Computed values

Q: What does HSE12s give for Ru incorporated on the vanadium sublattice in pyrochlore Y₂V₂O₇ (1 in 8)?
A: The net spin moment of the cell is 9 μB and the largest spin moment on one atom is 1.470 μB.

Task: estimate the r2SCAN+D3(BJ) result for Li₂IrI₃Br₃ (P1, No. 1).
Answer: mean distance from I to its 3 nearest neighbours 2.833 Å

Q: What does vdW-DF give for the neutral Zn vacancy in Cu₇Zn (Fm3̄m, No. 225) (32-atom cell, Cu-rich) (remark: doubtful: it includes the strain energy of another functional's geometry)?
A: The defect formation energy is 0.87 eV.

Q: What does DFT (PBEsol) give for a (100) surface slab of Mn₂Pt₅Zn (about 8 Å thick ({110} on the underlying cubic axes), with V for the outermost Mn)?
A: The density of states within about 0.2 eV of the Fermi level is 0.671 states/eV per atom, the spin polarisation near the Fermi level is 22.61 % and the largest spin moment on one atom is 3.831 μB.

Q: What does r2SCAN+SOC give for Ge substituting for Si in Hf3C2Si (P63/mmc) (12.5% Ge)?
A: The density of states within about 0.4 eV of the Fermi level is 0.259 states/eV per atom.

Q: What does r2SCAN meta-GGA give for ZrSc2Ir6Co3 (C2/m)?
A: The longitudinal speed of sound in a polycrystal is 4.803 km/s, the transverse speed of sound in a polycrystal is 2.495 km/s and the elastic Debye temperature is 338.6 K.

Q: What does MACE-MPA-0 (machine-learned potential) give for Sn incorporated on the Ga sublattice in Zr₄GaC₂P (P6̄m2, No. 187) (1 in 4)?
A: The substitution energy is -0.20 eV.

Q: What does r2SCAN meta-GGA give for the neutral Ga vacancy in Hf₂Ga₂Al (P4/mbm, No. 127) (40-atom cell)?
A: The mean outward shift of the defect site's first shell of neighbours is -0.088 Å and the largest shift of a host atom is 0.189 Å.

Q: What does DFT (PBEsol) give for the (110) face of BaSrMgIn (F4̄3m, No. 216) (8.8 Å film)?
A: The work function is 2.91 eV.

Q: What does r2SCAN meta-GGA give for inverse Heusler Mn₂CoSb (remark: doubtful: the run may have ended in a false, metastable or unconverged electronic or spin state)?
A: The density of states within about 0.2 eV of the Fermi level is 1.244 states/eV per atom, the mean Fermi velocity is 2.303 10⁵ m/s, the spin polarisation near the Fermi level is -53.06 % and the largest spin moment on one atom is 3.097 μB.

Q: What does r2SCAN meta-GGA give for neutral P on the Ag site in a sheet of Ag₂CdP₂S₆ (33-atom cell) (remark: doubtful)?
A: The electron affinity is 4.08 eV.

Q: What does HSE06 hybrid DFT give for the (100) surface of Mn4Co3Ni (I4/mmm) (4.0 Å film)?
A: The density of states within about 0.2 eV of the Fermi level is 0.172 states/eV per atom and the largest spin moment on one atom is 3.959 μB.

Task: estimate the r2SCAN+rVV10 result for PdTl₂Br₂Cl₄ (I4/mmm, No. 139) (remark: doubtful: it includes the strain energy of another functional's geometry).
Answer: energy of formation -0.92 eV per atom

Q: What does EAM (force field) give for Ni₃Pd₂Ag₃ (C2, No. 5)?
A: The shear modulus (Hill average) is 39.93 GPa, the Young's modulus (Hill average) is 109.7 GPa, the highest zone-centre vibration of the computed cell is 222.6 cm⁻¹, the energy of mixing from Pd5Ag3 and Ni5Ag3 in the Fmmm structure is 4.649 meV/atom, the Poisson's ratio (Hill average) is 0.374 and the longitudinal speed of sound in a polycrystal is 4.409 km/s.

Q: What does HSE06 hybrid DFT give for the (100) surface of V8Cr (I4/mmm) (8.8 Å film)?
A: The calculated band gap is 0.00 eV.

Task: estimate the HISS result for the (100) face of Fe₇Si (I4/mmm, No. 139) (7.9 Å film).
Answer: density of states within about 0.2 eV of the Fermi level 0.247 states/eV per atom, spin polarisation near the Fermi level -10.07 % and largest spin moment on one atom 3.081 μB